1. TlRhSe2 (R-3m): PET-OMat-S (machine-learned potential) G_VRH 20.85 GPa, VRH Young's modulus 54.31 GPa, elastic stiffness constant C11 97.36 GPa, elastic stiffness constant C12 28.22 GPa, elastic stiffness constant C13 34.63 GPa, elastic stiffness constant C33 46.72 GPa